Simulation summary

optPBE-vdW gives Ga2Cu2GeO6 (space group C2/m) (at 9 GPa) a V/N of 11.5 Å^3/atom.
MS2 gives CaCuO2 (space group P4/mmm) (-1.6% biaxial strain in the (110) plane) a V/N of 11.4 Å^3/atom.
r²SCAN predicts that Na3Au2I (space group P4/mmm) has a V/N of 25.0 Å^3/atom.
vdW-DF3-opt2 gives HfTiMoCu (space group P4mm) a V/N of 16.1 Å^3/atom.
PET-OMat-S+D3(BJ) (machine-learned potential) predicts that CsLi5Bi2 (space group P3m1) has a V/N of 26.6 Å^3/atom.
PET-OMAD-S (machine-learned potential) gives BiSr2I (space group R-3m) a V/N of 39.3 Å^3/atom.
SevenNet-l3i5 (machine-learned potential) gives Ru3Ta2C2N3 (space group P3m1) a V/N of 11.6 Å^3/atom.
LDA predicts that SiGe (space group P3m1) (at 1.5 GPa) has a V/N of 20.2 Å^3/atom.